DFT results

We ran DFT-PBEsol on the (110) surface of Heusler Co$_{2}$FeGe (space group Fm$\bar{3}$m) (6.0 Å thick) and found that its work function φ is 4.85 eV.
When the (001) surface of CoPtSi2 (space group P21) (4.7 Å film) is calculated with DFT-PBE, the work function φ is 4.99 eV.
When a (001) film of CaSi (about 10 Å thick, with Ba for the outermost Ca) is calculated with r2SCAN+D4, the work function φ is 2.12 eV.
When the (001) surface of CrB-type TaB (9.4 Å thick) is calculated with DFT-PBE, the work function φ is 3.58 eV. When TaB (Cmcm) is measured, the work function is 2.89 eV.